an extra Rh atom in fluorosilicate glass (SiOF) with 7% F (charge state +1, averaged over cells) was studied in PBEsol on r2SCAN geometries (remark: not checked against measurements; the glass is a bond-switching model), where its effective migration barrier over 10 Å, measured from the lowest site equals 0.62 eV. atomic Al adsorbed on Al/Ni-terminated NiAl(110) precovered with 12.8 Al per nm² (0.94 nm² of surface per periodic cell) was studied in optB88-vdW//rev-vdW-DF2 (remark: the same calculation in rev-vdW-DF2 missed its lab check on clean surfaces), where its formation energy relative to Al(s) equals 0.24 eV and its change in adsorption energy relative to the clean surface (positive = weaker binding) equals 0.12 eV. the reaction MoH2Cp2(g) + 5 SiH2Cl2(g) → MoSi2(s) + 3 SiCl2(g) + 5 C2H2(g) + 4 H2(g) + 4 HCl(g) was studied in rev-vdW-DF2 (remark: this method missed its lab check, putting depositions too far uphill), where its ZPE-uncorrected reaction energy (electronic energies only) equals 16.27 eV, its Gibbs free energy change at 200 °C for gaseous reactants and products each at 1 bar equals 8.49 eV, its Gibbs free energy change at 300 °C for gaseous reactants and products each at 1 bar equals 7.04 eV and its Gibbs free energy change at 400 °C for gaseous reactants and products each at 1 bar equals 5.58 eV. Within HSE06 ΔSCF on r2SCAN geometries, a pair made of the vacancy and hydrogen at an interstitial site (V_Ge–H_i) in α-Ge (at the measured lattice, charge -3, atom: Ge with 1 H at 1.54 Å and 3 Ge at 2.43 to 2.44 Å, 1.5 Å from the defect) (remark: such values missed their lab check; one k-point can split like atoms by about 0.3 eV) is found to have a Ge 2p XPS chemical shift relative to the defect-free host of -0.64 eV. Within HSE06 (relaxed in HSE06) + transition-state theory with r2SCAN prefactors, oxygen vacancy in amorphous indium–gallium oxide (In:Ga atomic ratio 1:1) (180-atom cell, configuration 7) (remark: a learned potential made the glass; not checked against measurements; corrected for the glass's own relaxation) is found to have an Arrhenius E_a of defect diffusivity D, charge +2, 100–400 °C of 1.23 eV and a log10 of the frequency factor D_0 for diffusion in cm²/s, charge +2, 100–400 °C of -3.0. Au on Ir's site at the top of the slip by 1/6[11-2] on (111) in Ir (Fm-3m) was studied in DFT (r2SCAN) (remark: not checked against measurements), where its segregation energy at the site closest to the fault plane (negative = bound) equals -0.334 eV and its change in fault energy per 1% of sites, estimated for a dilute random solid solution equals -11.2 mJ/m². Within transition-state theory on r2SCAN+rVV10, the reaction C6H13S* + H2O → HexSH + OH* at a full inhibitor layer of hexanethiol (bound by HexSH → C6H13S* + ½ H2; 6.1 per nm²) on W (110), bare (1.48 nm² surface unit cell, gas-phase pressure of 10 Pa) (remark: this method missed its lab check on layers' densities and losses; the reference surface relaxed to a lower form; with estimated vibrations) is found to have an E_a,des of the gaseous product at 250 °C (Arrhenius) of 1.75 eV, a log10 of the frequency factor for desorption of the gaseous product in s⁻¹ at 250 °C of 20.6 and a log10 of the rate coefficient for desorption of the gaseous product in s⁻¹ at 250 °C of 3.7. substitutional P on the S site in freestanding 1T-ZrS2 monolayer was studied in hybrid DFT (HSE06) (remark: such values missed their lab check), where its (+2/+1) thermodynamic transition level above the valence band edge equals 0.41 eV, its (+2/+1) thermodynamic transition level below the conduction band edge equals 1.64 eV, its position of the +2/+1 defect transition level relative to E_vac equals -6.70 eV, its (+1/-1) thermodynamic transition level above the valence band edge equals 0.92 eV, its (+1/-1) thermodynamic transition level below the conduction band edge equals 1.14 eV and its position of the +1/-1 defect transition level relative to E_vac equals -6.19 eV. an isolated pair of neutral H and Kr atoms (lowest electronic state found, classical scattering by the repulsive part of the potential, by centre-of-mass energy) was studied in scalar-relativistic LDA (remark: not checked against measurements), where its diffusion cross section at 100 eV equals 1.01 Å², its diffusion cross section at 300 eV equals 0.432 Å², its diffusion cross section at 1000 eV equals 0.146 Å² and its diffusion cross section at 3000 eV equals 0.0465 Å². Within hybrid DFT (HSE06), silver at an interstitial site (Ag_i) in h-BN is found to have a shortest Ag–N bond length, q = +1 of 2.17 Å, a shortest Ag–B bond length, q = 0 of 2.18 Å and a shortest Ag–B bond length, q = -1 of 2.25 Å. Within TASK on r2SCAN geometries, Ta-substituted SnO2 (P42/mnm, Sn-site dopant fraction x = 4.17%, N_Ta = 1.1×10²¹ cm⁻³) (periodically repeated neutral dopants, lattice constants fixed at the undoped r2SCAN values, no SOC) (remark: the same calculation in HSE06 missed its lab check) is found to have a Burstein–Moss shift ΔE_BM (undoped host, rigid bands, same electron concentration) of 1.405 eV, an electron effective mass from the plasma frequency (undoped host, rigid bands, same n) of 0.414 mₑ and a bare plasma energy for the same number of electrons in the rigid bands of the undoped host of 1.96 eV. ring opening of adsorbed cyclo[CCCCHCHCH] to CCHCHCHCC* on Rh(211) was studied in optB88-vdW//rev-vdW-DF2 (remark: the same calculation in rev-vdW-DF2 missed its lab check; the barrier may be too low, as DFT didn't follow the whole path), where its E_a from the adsorbed reactant equals 0.64 eV. V_O in a-In-Ga-Zn-O (In:Ga:Zn = 5:1:3) (168-atom model no. 4, E_F = E_CBM, chemical potential from ½O2) was studied in DD-PBE0 (remark: a learned potential made the glass; not checked against measurements; corrected for the glass's own relaxation), where its formation energy at the most stable site in charge state +2 equals 2.28 eV. Within harmonic transition-state theory on rev-vdW-DF2, PF2O* → PFO* + F* on Ru(0001) (remark: this method missed its lab check on barriers) is found to have a base-10 logarithm of the forward reaction rate constant in s⁻¹ at 200 °C of 4.2, a base-10 logarithm of the forward reaction rate constant in s⁻¹ at 300 °C of 5.8, a base-10 logarithm of the forward reaction rate constant in s⁻¹ at 400 °C of 6.9 and a log10 of the reverse rate constant in s⁻¹ at 300 °C, per site at unit coverages of 6.6. Within RPBE//rev-vdW-DF2, Al/Co-terminated CoAl(110): AlH3(N(CH3)3)* -> AlH3* + N(CH3)3* (remark: it probably has a faster way to split) is found to have an E_a from the adsorbed reactant of 0.59 eV and a transition-state level on the energy profile, with the gas-phase reactant as zero of -1.88 eV. Within r2SCAN on r2SCAN+rVV10 geometries, a Ge atom (in GeH; bonded to H, and to 4 Mo of the surface) of reacted GeH4 (split into GeH (on Mo) and 3 × H (on Mo)) on bare (110)-oriented molybdenum surface (0.89 nm⁻² coverage) (remark: other products may be lower) is found to have a Bader charge on Ge in the ground state of -0.12 e, a q_Bader(Ge) with the core hole (hole charge included) of -0.36 e and an adsorbate Bader electron gain in the core-hole state (overstates charge transfer) of 1.17. An O atom (bonded to 1 In and 2 Ga; 3.33 Å from the defect) at interstitial H (charge -1; as a hydroxyl; nearest metals In at 2.4 Å, In at 2.6 Å, In at 2.7 Å, In at 2.8 Å and Ga at 3.1 Å) in amorphous In-Ga oxide (In:Ga = 2:1) was studied in HSE06 on r2SCAN geometries (remark: such values missed their lab check; a learned potential made the glass; metals trap two of the electrons, and in HSE06 such forms are almost never as stable as charge +1), where its C_Q(¹⁷O) equals 5.07 MHz. the gas-phase ion-pair formation e⁻ + Zr(CH2Ph)Cl3 → Zr(CH2Ph)Cl2⁺ (rearranged) + Cl⁻ + e⁻ was studied in B2GP-PLYP-D3(BJ)//ωB97X-D3(BJ) (remark: not checked against measurements), where its 0 K thermochemical threshold energy equals 7.10 eV. A pair made of zirconium on the hafnium site and nitrogen at an interstitial site (Zr_Hf–N_i) in monoclinic HfO2 (P21/c, no. 14) (charge +3, C1 symmetry, local vibrational mode: the 2nd highest of 2) was studied in PBEsol at r2SCAN's lattice (remark: its lab check passed, but had no case like this; the structure may be metastable in r2SCAN; may lie within the host's longitudinal optical band), where its vibrational wavenumber in the harmonic approximation using a cell with 96 sites and a single k point equals 844 cm⁻¹. wurtzite GaN with B on 4.17% of the cation sites ((0001) film at -2% biaxial strain, one quasi-random Ga46B2N48 cell, single domain) was studied in DFT (PBEsol) (remark: not checked against measurements), where its stiffness coefficient C11 equals 388 GPa, its stiffness coefficient C12 equals 160 GPa, its stiffness coefficient C13 equals 104 GPa, its stiffness coefficient C33 equals 434 GPa and its stiffness coefficient C44 equals 91 GPa. An ordered monolayer of the thiol C11H24S (R-SH → RS* + ½ H2, R = undecyl) on bare Pt(111) (4.28 molecules per nm², 2 per cell) was studied in rev-vdW-DF2 (remark: this kind of calculation missed its lab check; such tilts were far too large), where its mean θ_tilt (tail axis to surface normal) equals 40 degrees. the gas-phase reaction SnH3Et → SnH3 + Et was studied in PBE0-D3(BJ), where its bond strength as the dissociation enthalpy at T = 298 K equals 258.9 kJ mol⁻¹ and its entropy of reaction at 298 K and 1 bar equals 171 J/(mol K). Within DFT (PBEsol), B-substituted wurtzite Al0.75Sc0.25N (8.33% cation-site substitution) ((0001)-oriented film at +3% epitaxial strain, biaxial, one Al32Sc12B4N48 special quasirandom structure, uniform switching through the hexagonal layered (h-BN-type) phase) (remark: not checked against measurements) is found to have a ferroelectric switching barrier of 84.7 meV per formula unit and an E_reversed − E_initial (dopants fixed in place) of 11.2 meV per formula unit. Within scalar-relativistic Hartree-Fock, an isolated system of one neutral rhodium atom and one neutral lanthanum atom (lowest-energy electronic solution found, vs. two non-interacting atoms) (remark: not checked against measurements) is found to have a V(r = 0.8 Å) of 685.5 eV, a V(r = 0.9 Å) of 430.6 eV, a V(r = 1 Å) of 266.1 eV, a V(r = 1.1 Å) of 163.0 eV, a V(r = 1.2 Å) of 99.70 eV and a V(r = 1.3 Å) of 60.77 eV.